formula  functional  nearest-neighbour Br_ads–Al_surf distance [angstrom]  intramolecular Al–Br bond length of the adsorbed species [angstrom]  max. Al-C bond length (adsorbate) [angstrom]  longest C-C bond length in the adsorbate [angstrom]
Al(CH3CH(CH2)CH3)3Br on Al-terminated Al3Ta(110)  rev-vdW-DF2  2.52  2.60  2.04  1.54
Al(C2H5)3Br adsorbed on the Al-terminated Al3Ti(110) surface  rev-vdW-DF2  2.54  2.58  2.03  1.54